## Ga5Co (space group #140)
r2SCAN results
E_form: -0.11 eV/atom

## Be4CrH4 (space group #139)
PBEsol results
E_form: 0.12 eV/atom

## Fe4SiCl12F4 (space group F-43m)
r2SCAN+U+rVV10 results
E_form: -1.51 eV/atom

## Y2MoN4 (space group I4/mmm)
r2SCAN results
E_form: -1.18 eV/atom